At the LAK on r2SCAN geometries level, the nearest metal to an H on metal at an O vacancy holding two H (charge +2) in amorphous indium-gallium oxide (1:1 In:Ga) (remark: such values missed their lab check; a learned potential made the glass; some sites aren't minima in HSE06) shows an absolute ⁷¹Ga C_Q (mean of 7 sites where that metal is Ga) of 18.8 MHz, a lowest gallium-71 quadrupolar coupling magnitude C_Q across 7 sites where the atom is gallium of 9.6 MHz, a highest gallium-71 quadrupolar coupling magnitude C_Q across 7 sites where the atom is gallium of 26.2 MHz and a 1σ site-to-site scatter of the unsigned ⁷¹Ga quadrupole coupling C_Q (e²qQ/h) for 7 sites where the atom in question is Ga of 6.3 MHz.

At the HSE06 on r2SCAN geometries level, the nearest metal to an H on metal at interstitial H (charge -1) in amorphous InGaZnO4 generated with a cooling rate of 3 K/ps (remark: such values missed their lab check; a learned potential made the glass; some sites include a lasting rearrangement of the glass; most sites probably have a lower form) shows an absolute ⁷¹Ga C_Q (mean of 7 sites where that metal is Ga) of 14.5 MHz, a lowest gallium-71 quadrupolar coupling magnitude C_Q across 7 sites where the atom is gallium of 7.2 MHz, a highest gallium-71 quadrupolar coupling magnitude C_Q across 7 sites where the atom is gallium of 27.9 MHz and a 1σ site-to-site scatter of the unsigned ⁷¹Ga quadrupole coupling C_Q (e²qQ/h) for 7 sites where the atom in question is Ga of 7.4 MHz.